Calculated properties

DD-r²SCAN run on monoclinic hafnium(IV) oxide, complex of the O vacancy and H in an interstitial position, O site with Hf coordination number 3 and average bond distance 2.08 Å, supercell moment 0 μB for charge +3, 1 μB for charge +2 (remark: one charge is never the lowest (negative U); the pair isn't bound at some charges; from an extrapolated curve; such barriers missed their lab check, and real ones can be far lower) finished: classical capture barrier from the configuration-coordinate curves (electron capture at charge +3) = 0.42 eV